## interstitial O near the interface of amorphous Al2O3 on amorphous InGaZn4O7, 0.7 Å into the amorphous Al2O3 from interface 1, bonded to 1 Al + 3 Zn at charge +1, bonded to 1 Al + 1 Ga + 1 Zn at charge -2
HISS results
remark: one site in one model; the defect moves or rebonds away from this site; not converged with the cell's size; the same calculation in HSE06 missed its lab check
(0/-2) charge transition level above the a-InGaZn4O7 VBM: 1.78 eV